Calculated properties

Cs$_2$PtH$_2$ (No. 194) | HSEsol | atomic volume 24.8 A^3/atom
NaMgBi (P-62m) | r²SCAN | atomic volume 27.6 A^3/atom